First-principles data

GGA-PBEsol gives Al at the Σ = 9 (221)[1-10] symmetric tilt grain boundary in fcc Rh (solute coverage of 1.15 nm⁻²) (remark: the same calculation in r2SCAN missed its lab check) a strongest-binding-site segregation energy, relative to the most stable site in bulk Rh (negative if bound) of -0.08 eV.
GGA-PBEsol gives H diffusion along the coincidence interface of Rh(111) with Ti-terminated TiN(111) (matched at 16:13 surface cells, rotated by 13.9°, TiN strained by -0.4% and -0.4%) (remark: the same calculation in r2SCAN missed its lab check; an idealized interface) a solute segregation energy from the preferred site in bulk rhodium (negative for binding) of -0.32 eV.